Calculated properties

- Hf3S5Te, freestanding sheet: r2SCAN+rVV10 electron affinity 4.94 eV